Simulation summary

According to revTPSS, the barium manganese gallium germanide BaMnGa2Ge in No. 123 has a density of states within about 0.2 eV of the Fermi level of 0.414 states/eV per atom.